[DFT-r2SCAN] Mg3Pt2Ti (Fd-3m, cubic): interband ε2 (0.5 eV) = 26, interband ε2 (0.75 eV) = 37, interband ε2 (1 eV) = 31, interband ε2 (1.25 eV) = 42, interband ε2 (1.5 eV) = 38, interband ε2 (2 eV) = 25
[DFT-r2SCAN] MoNbTiV (F-43m, cubic): interband ε2 (3 eV) = 20, interband ε2 (5 eV) = 13
[DFT-r2SCAN] Cu9In2Sc (R-3m, rhombohedral): interband ε2 (0.5 eV) = 145, interband ε2 (0.75 eV) = 69, interband ε2 (1 eV) = 46, interband ε2 (1.25 eV) = 28, interband ε2 (1.5 eV) = 20, interband ε2 (2 eV) = 19
[DFT-r2SCAN] InSnY (Cmcm, orthorhombic): interband ε2 (3 eV) = 14, interband ε2 (5 eV) = 6.7
[DFT-r2SCAN] Ca2Ni2GaC (Immm): interband ε2 (0.5 eV) = 24, interband ε2 (0.75 eV) = 14, interband ε2 (1 eV) = 12, interband ε2 (1.25 eV) = 11, interband ε2 (1.5 eV) = 12, interband ε2 (2 eV) = 15
[DFT-r2SCAN] AsN2Ti4 (Cmcm, orthorhombic): interband ε2 (3 eV) = 11, interband ε2 (5 eV) = 9.3
[DFT-r2SCAN] PtY (Cmcm, orthorhombic): interband ε2 (0.5 eV) = 26, interband ε2 (0.75 eV) = 32, interband ε2 (1 eV) = 20, interband ε2 (1.25 eV) = 19, interband ε2 (1.5 eV) = 14, interband ε2 (2 eV) = 11
[DFT-r2SCAN] Nb2VMo3 (P4/mmm): interband ε2 (0.5 eV) = 61, interband ε2 (0.75 eV) = 36, interband ε2 (1 eV) = 31, interband ε2 (1.25 eV) = 32, interband ε2 (1.5 eV) = 30, interband ε2 (2 eV) = 23
[DFT-r2SCAN] Ag6BaSb2 (P4/mmm, tetragonal): interband ε2 (0.5 eV) = 22, interband ε2 (0.75 eV) = 33, interband ε2 (1 eV) = 25, interband ε2 (1.25 eV) = 18, interband ε2 (1.5 eV) = 17, interband ε2 (2 eV) = 8.8
[DFT-r2SCAN] Co3Fe5 (P4/mmm, tetragonal): interband ε2 (3 eV) = 18, interband ε2 (5 eV) = 5.2
[DFT-r2SCAN] LaScIn6 (P4/mmm): interband ε2 (3 eV) = 9.4, interband ε2 (5 eV) = 7.4
[DFT-r2SCAN] Pt7InB2 (C222): interband ε2 (0.5 eV) = 100, interband ε2 (0.75 eV) = 59, interband ε2 (1 eV) = 41, interband ε2 (1.25 eV) = 34, interband ε2 (1.5 eV) = 28, interband ε2 (2 eV) = 21
[DFT-r2SCAN] RhSr2 (Pnma, orthorhombic): interband ε2 (0.5 eV) = 18, interband ε2 (0.75 eV) = 9.2, interband ε2 (1 eV) = 14, interband ε2 (1.25 eV) = 27, interband ε2 (1.5 eV) = 22, interband ε2 (2 eV) = 13
[DFT-r2SCAN] Al2PtZr (Cmcm, orthorhombic): interband ε2 (0.5 eV) = 22, interband ε2 (0.75 eV) = 21, interband ε2 (1 eV) = 20, interband ε2 (1.25 eV) = 28, interband ε2 (1.5 eV) = 31, interband ε2 (2 eV) = 24
[DFT-r2SCAN] Al2Ge2Zr (Cmcm, orthorhombic): interband ε2 (0.5 eV) = 86, interband ε2 (0.75 eV) = 42, interband ε2 (1 eV) = 25, interband ε2 (1.25 eV) = 24, interband ε2 (1.5 eV) = 29, interband ε2 (2 eV) = 38
[DFT-r2SCAN] Laves phase Ni3SiTi2: interband ε2 (0.5 eV) = 85, interband ε2 (0.75 eV) = 63, interband ε2 (1 eV) = 42, interband ε2 (1.25 eV) = 32, interband ε2 (1.5 eV) = 28, interband ε2 (2 eV) = 25
[DFT-r2SCAN] B2Ni2Sm (C2/c, monoclinic): interband ε2 (3 eV) = 11, interband ε2 (5 eV) = 7.1
[DFT-r2SCAN] Al2TaV (I4/mmm, tetragonal): interband ε2 (0.5 eV) = 84, interband ε2 (0.75 eV) = 56, interband ε2 (1 eV) = 39, interband ε2 (1.25 eV) = 27, interband ε2 (1.5 eV) = 23, interband ε2 (2 eV) = 16
[DFT-r2SCAN] Ba3GaPt8 (R3m, rhombohedral): interband ε2 (3 eV) = 15, interband ε2 (5 eV) = 7.3
[DFT-r2SCAN] AlCTa3 (Cmcm, orthorhombic): interband ε2 (3 eV) = 15, interband ε2 (5 eV) = 9.7
[r2SCAN+rVV10] GaLa2NSr (P4/mmm, tetragonal): interband ε2 (0.5 eV) = 23, interband ε2 (0.75 eV) = 17, interband ε2 (1 eV) = 20, interband ε2 (1.25 eV) = 19, interband ε2 (1.5 eV) = 16, interband ε2 (2 eV) = 18
[DFT-r2SCAN] NNiSiSr (P4/nmm, tetragonal): interband ε2 (0.5 eV) = 39, interband ε2 (0.75 eV) = 15, interband ε2 (1 eV) = 7.9, interband ε2 (1.25 eV) = 7.4, interband ε2 (1.5 eV) = 6.7, interband ε2 (2 eV) = 6.7
[DFT-r2SCAN] Pd3SrY2 (P4/mmm, tetragonal): interband ε2 (3 eV) = 5.7, interband ε2 (5 eV) = 8.6
[DFT-r2SCAN] GeZr2 (I4/mmm, tetragonal): interband ε2 (0.5 eV) = 57, interband ε2 (0.75 eV) = 42, interband ε2 (1 eV) = 28, interband ε2 (1.25 eV) = 24, interband ε2 (1.5 eV) = 26, interband ε2 (2 eV) = 21